First-principles data

ZrO₂ (polar orthorhombic, No. 29) doped with Al on 6.25% of cation sites and F on 3.12% of anion sites, unstressed, one Zr₃₀Al₂O₆₂F₂ special quasi-random structure, single-domain, long axis labelled 1, positive 3 along the polarization relative to the fluorite parent phase / r2SCAN+rVV10 (remark: not checked against measurements) / piezoelectric constant e33: -1.76 C/m² / piezoelectric constant e31: -2.11 C/m² / piezoelectric constant e32: -1.96 C/m² / piezoelectric constant e15: -0.55 C/m² / piezoelectric constant e24: 0.76 C/m²
polar orthorhombic (Pca21) ZrO₂ with Al on 6.25% of the cation sites and compensating vacancies on 1.56% of the O sites, (111) film, +2% biaxial strain, Zr₃₀Al₂O₆₃ SQS cell, single domain, axis 1 = long axis, axis 3 ∥ P (fluorite reference) / DFT-r2SCAN (remark: not checked against measurements; functionals disagree widely) / piezoelectric constant e33: -1.18 C/m²